GGA-PBEsol predicts that the Ru6Al5P(001) surface (space group Immm) (12.5 Å slab) has a density of states within about 0.2 eV of the Fermi level of 0.847 states/eV per atom.